| Compound | Space group | Functional | Volume [Å³/atom] |
|---|---|---|---|
| Fr$_{2}$CrAs$_{2}$ | Ibam | r²SCAN+rVV10 | 36.7 |
| Cs2TlAlH6 | Fm-3m | r²SCAN | 17.2 |
| Ba$_{3}$In$_{2}$Ga$_{2}$ | Immm | r²SCAN | 36.3 |
| MgCrV3S8 | R3m | r²SCAN | 18.7 |